{"formula": "PbSiC₂", "sg": "P6̄m2, No. 187", "xc": "r²SCAN+rVV10", "density [g/cm³]": 5.916, "mean distance to the nearest neighbour [Å]": 1.994, "lattice constant a [Å]": 3.454, "mean distance from the Pb site to its 3 nearest neighbours [Å]": 1.994}
{"formula": "rock-salt SrTe", "sg": "Fm3̄m, No. 225", "case": "(001) plane strained biaxially by +1.6%", "xc": "PBEsol", "density [g/cm³]": 4.819, "mean distance to the nearest neighbour [Å]": 3.291, "shortest distance from Te to its first shell of neighbours [Å]": 3.291, "longest distance from Te to its first shell of neighbours [Å]": 3.357, "strain normal to the (001) plane [%]": -0.392, "experimental value": "unstrained SrTe (rock-salt, Fm-3m): density = 4.83 g/cm³"}
{"formula": "WTa₇CN₅", "sg": "Amm2, No. 38", "xc": "PBE", "density [g/cm³]": 15.25, "mean distance to the nearest neighbour [Å]": 2.172, "lattice constant a [Å]": 6.237, "lattice constant b [Å]": 6.200, "lattice constant c [Å]": 8.633, "mean distance from the Ta site to its first shell of neighbours [Å]": 2.194}
{"formula": "GaInO₂", "sg": "R3m, No. 160", "xc": "PBEsol", "density [g/cm³]": 5.632, "mean distance to the nearest neighbour [Å]": 1.969, "lattice constant a [Å]": 3.173, "lattice constant c [Å]": 21.96, "mean distance from the In site to its 3 nearest neighbours [Å]": 2.305}
{"formula": "Co₃PdGe₂Si₂", "sg": "Pm, No. 6", "xc": "PBE", "density [g/cm³]": 7.535, "mean distance to the nearest neighbour [Å]": 2.329, "lattice constant a [Å]": 5.372, "lattice constant b [Å]": 3.236, "lattice constant c [Å]": 6.144, "β of the conventional cell [°]": 90.78}
{"formula": "Bi₂HgSrBa", "sg": "P3m1, No. 156", "xc": "PBEsol", "density [g/cm³]": 7.705, "mean distance to the nearest neighbour [Å]": 3.217, "lattice constant a [Å]": 4.985, "lattice constant c [Å]": 8.447, "mean distance from the Bi site to its first shell of neighbours [Å]": 3.303}
{"formula": "BiSn₃Ni₃", "sg": "Cm, No. 8", "xc": "PBE", "density [g/cm³]": 9.173, "mean distance to the nearest neighbour [Å]": 2.635, "lattice constant a [Å]": 12.52, "lattice constant b [Å]": 4.139, "lattice constant c [Å]": 5.343, "β of the conventional cell [°]": 104.2}
{"formula": "Ru₂CaBaO₆", "sg": "P4/mmm, No. 123", "xc": "PBEsol", "density [g/cm³]": 6.513, "mean distance to the nearest neighbour [Å]": 2.111, "lattice constant a [Å]": 3.932, "lattice constant c [Å]": 7.842, "mean distance from the Ru site to its 6 nearest neighbours [Å]": 1.966}